When the (1 0 0) FeSi-type RuSi surface [P213] is calculated with G0W0 from r²SCAN, with the vacuum from r²SCAN (remark: about 0.7 eV more on a face of like energy), the E_vac − E_VBM at the G0W0 level is 4.96 eV and the G0W0 electron affinity is 4.51 eV. When the (0 0 1) ScSbS3 surface [P21/m] is calculated with band alignment in G0W0 (on r²SCAN's bands), the E_vac − E_VBM at the G0W0 level is 6.33 eV and the G0W0 electron affinity is 4.63 eV. When the (1 1 0) BiO2 surface [C2/c] is calculated with band alignment in G0W0 (on r²SCAN's bands), the E_vac − E_VBM at the G0W0 level is 6.45 eV, the G0W0 electron affinity is 4.31 eV, the G0W0 hole injection barrier from InP at the lowest-energy surface is 0.47 eV, the G0W0 limiting barrier height from InP is 0.23 eV and the G0W0 conduction band offset relative to InP for the most stable surface is 0.23 eV. When the (01-120) CdGa4As4S surface [R3m] is calculated with band alignment in G0W0 (on r²SCAN's bands), the E_vac − E_VBM at the G0W0 level is 5.84 eV, the G0W0 electron affinity is 4.64 eV, the G₀W₀ band-edge margin for HER at pH 7 is -0.62 eV, the depth of the G₀W₀ valence band maximum below the water oxidation level at pH 7 is 0.59 eV and the lower of the G0W0 driving forces for HER and OER on the most stable facet at pH 7 is -0.62 eV. When the (0 0 1) AlTaO4 surface [P2/c] is calculated with band alignment in G0W0 (on r²SCAN's bands), the E_vac − E_VBM at the G0W0 level is 8.92 eV and the G0W0 electron affinity is 2.93 eV. We ran band alignment in G0W0 (on r²SCAN's bands) on the (100) surface of Cs2HgGeTe4 [I-42m] and found that its E_vac − E_VBM at the G0W0 level is 5.94 eV and its G0W0 electron affinity is 4.47 eV. We ran band alignment in G0W0 (on r²SCAN's bands) on the (1 1 2) BaTe2 surface [I4/mcm] and found that its E_vac − E_VBM at the G0W0 level is 4.78 eV, its G0W0 electron affinity is 3.22 eV, its G0W0 hole injection barrier from CdTe at the lowest-energy surface is -1.51 eV, its G0W0 limiting barrier height from CdTe is -1.51 eV and its G0W0 conduction band offset relative to CdTe for the most stable surface is 1.27 eV. When the (1 0 0) Ba3In2O5Cl2 surface [I4/mmm] (atoms: as cut, against: CdTe) is calculated with band alignment in G0W0 (on r²SCAN's bands), the E_vac − E_VBM at the G0W0 level is 5.40 eV, the G0W0 electron affinity is 1.89 eV, the electron injection barrier from CdTe (G0W0) is 2.60 eV, the E_v(CdTe) − E_v at the G0W0 level is -0.89 eV and the G0W0 limiting barrier height from CdTe is -0.89 eV. We ran band alignment in G0W0 (on r²SCAN's bands) on the (10-11) SrAs2O6 surface [P-31m] and found that its E_vac − E_VBM at the G0W0 level is 9.55 eV and its EA (G0W0, most stable surface) is 2.91 eV.